At the DFT-r2SCAN level, a neutral Al-site vacancy (V$_{\mathrm{Al}}$) (site 2 of 3) in Al$_3$Cu$_3$Ti$_2$ (space group Pmmm, #47) (32-atom cell, from the pure elements) shows a defect formation energy of 2.47 eV.

According to DFT-r2SCAN, a neutral Ni-site vacancy (V$_{\mathrm{Ni}}$) (next to 4 Ga and 8 Ni) in GaCu$_2$Ni$_5$ (space group I4/mmm, #139) (32-atom cell, from the pure elements) has a defect formation energy of 1.33 eV.

At the DFT-r2SCAN level, a neutral Cu-site vacancy (V$_{\mathrm{Cu}}$) (next to 11 Cu and 1 P) in Cu$_8$P (space group I4/mmm, #139) (27-atom cell, P-rich) shows a defect formation energy of 1.02 eV.

According to DFT-r2SCAN, a neutral Pt-site vacancy (V$_{\mathrm{Pt}}$) in Cr3Si-type PtTa$_3$ (32-atom cell, Ta-rich) has a defect formation energy of 3.35 eV.

According to DFT-r2SCAN, a neutral Y-site vacancy (V$_{\mathrm{Y}}$) in YAsTe (space group P4/nmm, #129) (48-atom cell, from the pure elements) (remark: doubtful: the cells may differ in a second way, such as a distortion that only some of them made, so their differences needn't come from the stated change) has a defect formation energy of 5.67 eV.

According to PET-OMat-S (machine-learned potential), a neutral C vacancy (site 1 of 2) in HfTi7C2N2 (space group Pmm2) (36-atom cell, from the pure elements) has a defect formation energy of 2.52 eV.

At the DFT-HSE06 level, a neutral Ni-on-Ga antisite (Ni$_{\mathrm{Ga}}$) (11-fold site) in Ga$_8$Ni$_6$Mg (space group R-3, #148) (30-atom cell, from the pure elements) (remark: doubtful: it includes the strain energy of another functional's geometry) shows a defect formation energy of 1.53 eV.

According to r2SCAN+SOC, a neutral Ru-site vacancy (V$_{\mathrm{Ru}}$) (site 3 of 3) in PdRu$_3$Sc$_4$ (space group P4/mmm, #123) (32-atom cell, from the pure elements) has a defect formation energy of 1.58 eV.